DFT results

With hybrid DFT (HSE06), we obtain for trigonal Nb1 S1 Te1 (P3m1) (same cell size and shape as VSTe) a calculated bandgap energy of 0.00 eV.
Calculations on monoclinic Cl6 Pb2 V1 (C2/m) with r2SCAN+rVV10 yield a calculated bandgap energy of 1.46 eV.
With PET-OMAD-S (machine-learned potential), we obtain for tetragonal Cd1 Li2 S4 Sn1 (I-42m) a polycrystalline shear modulus in the Voigt-Reuss-Hill approximation of 15.84 GPa, a Hill-averaged Young's modulus of 41.93 GPa, an elastic stiffness constant C11 of 57.76 GPa, an elastic stiffness constant C12 of 40.13 GPa, an elastic stiffness constant C13 of 30.60 GPa and an elastic stiffness constant C33 of 45.49 GPa.
With MACE-MPA-0 (machine-learned potential), we obtain for Ir3Zn (P-6m2) (on the lattice of Co3Zn) (remark: without LO-TO splitting) a highest phonon wavenumber at q = 0 (without LO–TO splitting) of 371 cm⁻¹.
Calculations on Sr2SnSe3 (P-3m1) with DFT-PBEsol (remark: doubtful) yield an average ε_∞ of 7.920 and an isotropically averaged refractive index n(λ → ∞) of 2.814.
Calculations on tetragonal Au1 Ba2 O4 Tl1 (P4/mmm) with hybrid DFT (HSE06) (remark: doubtful: it includes the strain energy of another functional's geometry) yield an E_f of -1.58 eV/atom.
Calculations on trigonal As2 Ba3 (P-3m1) with PET-MAD-S 1.6 (machine-learned potential) yield an E_f of -1.36 eV/atom.
With r2SCAN-L, we obtain for tetragonal La1 Pd4 Rh2 (I4/mmm) an E_f of -0.40 eV/atom.
With DFT (r2SCAN), we obtain for tetragonal ordered AlP0.8Sb0.2 (I-4) (-4.5% equibiaxial strain in (001)) a lattice constant a of 8.459 angstrom, a c-axis lattice parameter of 5.842 angstrom, a mass density of 3.023 g cm⁻³, an average nearest-neighbour interatomic distance of 2.359 angstrom, a minimum first-shell coordination distance d_min of Sb of 2.587 angstrom and a maximum first-shell bond length around antimony of 2.587 angstrom.
With DFT (r2SCAN), we obtain for orthorhombic ordered EuS0.25Se0.5Te0.25 (Cmmm) a compression modulus of 45 GPa.
With DFT-PBEsol, we obtain for monoclinic Ag3 As2 O8 Sc1 (C2/m) (+3% strain applied along the [010] axis) (remark: doubtful: two programs disagree under PBEsol) a calculated bandgap energy of 0.84 eV.
Calculations on orthorhombic Be3 Hg1 S2 Se2 (Cmm2) with hybrid DFT (HSE06) yield a cell volume per atom of 18.3 Å3/atom.
With PET-OMAD-S (machine-learned potential), we obtain for orthorhombic O2 Pd1 Rb2 (Immm) a cell volume per atom of 17.6 Å3/atom.
With PET-OMat-S (machine-learned potential), we obtain for hexagonal Au1 Zn1 Zr1 (P63/mmc) a lowest zone-centre optic mode frequency (negative when imaginary) of 84.03 cm⁻¹.
Calculations on tetragonal Al2 Ga3 N2 P3 (I-4m2) with DFT (r2SCAN) yield an electron band mass of 0.16 mₑ.
Calculations on cubic F8 Hg1 Sr3 (Pm-3m) with DFT-PBEsol yield an electron band mass of 0.65 mₑ.